Simulation summary

Q: What does r²SCAN give for interstitial Cl at the Lomer edge dislocation in Si [Fd-3m] (Burgers vector 1/2⟨110⟩, line along ⟨110⟩, glide plane (001), core structure: 5/7 ring, one defect per 15.4 Å of line) (remark: the crystal between the cell's cores is strongly sheared)?
A: The distance from Cl to its nearest atom (at the core, charge +1) is 2.21 Å, the Löwdin charge of Cl (at the core, charge +1) is -0.06 e, the distance of its best site from the core's centre (charge +1) is 1.8 Å and the excess Voronoi volume of its best site in the clean core (charge +1) is 10.2 %.

Task: estimate the GGA-PBEsol result for interstitial Cl at the 1/2⟨111⟩ screw dislocation in Mo [Im-3m] (Burgers vector 1/2⟨111⟩, line along ⟨111⟩, one defect per 8.1 Å of line).
Answer: distance from Cl to its nearest atom (at the core) 2.25 Å, Löwdin charge of Cl (at the core) 0.50 e, distance of its best site from the core's centre 1.4 Å and excess Voronoi volume of its best site in the clean core 2.8 %

Q: What does GGA-PBEsol give for interstitial chlorine atom at the 1/2⟨110⟩ edge dislocation in Rh [Fm-3m] (1/2⟨110⟩(111) slip system, dislocation line along ⟨112⟩, one defect every 9.3 Å along the dislocation)?
A: The distance from Cl to its nearest atom (at the core) is 2.25 Å, the Löwdin charge of Cl (at the core) is 0.21 e, the distance of its best site from the core's centre is 1.2 Å and the excess Voronoi volume of its best site in the clean core is 3.8 %.

Task: estimate the GGA-PBEsol result for interstitial Cl at the 1/2⟨111⟩ screw dislocation in W [Im-3m] (Burgers vector 1/2⟨111⟩, line along ⟨111⟩, one defect per 8.2 Å of line).
Answer: distance from Cl to its nearest atom (in the bulk) 2.13 Å and Löwdin charge of Cl (in the bulk) 0.62 e